Simulation summary

compound  symmetry  method  result
La-Rh-Pt compound La2RhPt9  Cmmm, #65  r²SCAN  unscreened free-carrier plasma energy ħω_p 4.46 eV; minimum unscreened plasma energy over polarizations 3.87 eV; localised surface plasmon Q factor (−ε_1/ε_2) for 633 nm light 0.29; α_s (opaque sample) 35 %; visible light transmittance of a 10 nm film 19 %; hyperbolic window width 0.00 eV
La2Ni3AgSi4  P-4m2  r²SCAN  unscreened free-carrier plasma energy ħω_p 4.46 eV; minimum unscreened plasma energy over polarizations 3.46 eV; lowest volume plasmon energy E_p 15.12 eV; α_s (opaque sample) 45 %; visible light transmittance of a 10 nm film 32 %; hyperbolic window width 0.00 eV
BaNiSi  Cmce  r²SCAN  unscreened free-carrier plasma energy ħω_p 2.98 eV; minimum unscreened plasma energy over polarizations 1.76 eV; lowest volume plasmon energy E_p 11.03 eV; localised surface plasmon Q factor (−ε_1/ε_2) for 633 nm light 0.10; α_s (opaque sample) 53 %; visible light transmittance of a 10 nm film 45 %
Pt2SbTe  R3m, #160  r2SCAN+rVV10  unscreened free-carrier plasma energy ħω_p 6.58 eV; minimum unscreened plasma energy over polarizations 4.98 eV; lowest volume plasmon energy E_p 14.83 eV; localised surface plasmon Q factor (−ε_1/ε_2) for 633 nm light 0.71; α_s (opaque sample) 30 %; visible light transmittance of a 10 nm film 26 %
Zr5Ni  Cm  r²SCAN  unscreened free-carrier plasma energy ħω_p 2.72 eV; minimum unscreened plasma energy over polarizations 2.40 eV; lowest volume plasmon energy E_p 16.46 eV; localised surface plasmon Q factor (−ε_1/ε_2) for 633 nm light 0.17; α_s (opaque sample) 37 %; visible light transmittance of a 10 nm film 20 %
Y3MgCuAu2In2  Amm2, #38  r²SCAN  unscreened free-carrier plasma energy ħω_p 3.73 eV; minimum unscreened plasma energy over polarizations 2.45 eV; lowest volume plasmon energy E_p 12.81 eV; localised surface plasmon Q factor (−ε_1/ε_2) for 633 nm light 0.28; α_s (opaque sample) 40 %; visible light transmittance of a 10 nm film 28 %
V2MoGe (vanadium molybdenum germanide)  P42/mmc, #131  r²SCAN  unscreened free-carrier plasma energy ħω_p 2.41 eV; minimum unscreened plasma energy over polarizations 2.30 eV; lowest volume plasmon energy E_p 20.90 eV; α_s (opaque sample) 38 %; visible light transmittance of a 10 nm film 13 %; hyperbolic window width 0.00 eV
Ag2SbSeS2  Cmc21  r2SCAN+rVV10  unscreened free-carrier plasma energy ħω_p 1.31 eV; minimum unscreened plasma energy over polarizations 0.37 eV; lowest volume plasmon energy E_p 15.50 eV; α_s (opaque sample) 73 %; visible light transmittance of a 10 nm film 62 %; hyperbolic window width 0.09 eV
Hf-Ni-Cu compound HfNiCu4  F-43m, #216  r²SCAN  unscreened free-carrier plasma energy ħω_p 2.99 eV; lowest volume plasmon energy E_p 8.89 eV; localised surface plasmon Q factor (−ε_1/ε_2) for 633 nm light 0.07; α_s (opaque sample) 39 %; visible light transmittance of a 10 nm film 21 %; mean imaginary dielectric constant ε₂ due to interband transitions at wavelengths of 800 to 2500 nm 42
Sc-Mg-Ru-Pt compound ScMgRuPt  F-43m, #216  r²SCAN  unscreened free-carrier plasma energy ħω_p 6.23 eV; lowest volume plasmon energy E_p 11.84 eV; localised surface plasmon Q factor (−ε_1/ε_2) for 633 nm light 0.33; α_s (opaque sample) 39 %; visible light transmittance of a 10 nm film 35 %; mean imaginary dielectric constant ε₂ due to interband transitions at wavelengths of 800 to 2500 nm 20
Sc-Au compound Sc5Au3  P63/mcm, #193  r²SCAN  unscreened free-carrier plasma energy ħω_p 1.73 eV; minimum unscreened plasma energy over polarizations 1.64 eV; lowest volume plasmon energy E_p 11.30 eV; localised surface plasmon Q factor (−ε_1/ε_2) for 633 nm light 0.10; α_s (opaque sample) 44 %; visible light transmittance of a 10 nm film 32 %
Ca-Ag-Al compound CaAg2Al2  P4/nmm, #129  r²SCAN  unscreened free-carrier plasma energy ħω_p 5.88 eV; minimum unscreened plasma energy over polarizations 4.59 eV; lowest volume plasmon energy E_p 11.16 eV; localised surface plasmon Q factor (−ε_1/ε_2) for 633 nm light 1.0; α_s (opaque sample) 25 %; visible light transmittance of a 10 nm film 35 %
ZrCu6Zn6  Immm  r²SCAN  unscreened free-carrier plasma energy ħω_p 4.48 eV; minimum unscreened plasma energy over polarizations 4.22 eV; lowest volume plasmon energy E_p 13.52 eV; localised surface plasmon Q factor (−ε_1/ε_2) for 633 nm light 0.88; α_s (opaque sample) 28 %; visible light transmittance of a 10 nm film 31 %
BaAgGe (barium silver germanide)  Imm2, #44  r²SCAN  unscreened free-carrier plasma energy ħω_p 2.01 eV; minimum unscreened plasma energy over polarizations 1.65 eV; lowest volume plasmon energy E_p 10.07 eV; α_s (opaque sample) 53 %; visible light transmittance of a 10 nm film 23 %; hyperbolic window width 0.00 eV
Zr4C2BiSb  P-6m2, #187  r²SCAN  unscreened free-carrier plasma energy ħω_p 4.94 eV; minimum unscreened plasma energy over polarizations 3.14 eV; lowest volume plasmon energy E_p 18.12 eV; localised surface plasmon Q factor (−ε_1/ε_2) for 633 nm light 0.15; α_s (opaque sample) 43 %; visible light transmittance of a 10 nm film 31 %
U-Ru-Ga compound U2RuGa8  P4/mmm, #123  r²SCAN  unscreened free-carrier plasma energy ħω_p 3.23 eV; minimum unscreened plasma energy over polarizations 2.45 eV; lowest volume plasmon energy E_p 14.79 eV; α_s (opaque sample) 42 %; visible light transmittance of a 10 nm film 20 %; hyperbolic window width 0.00 eV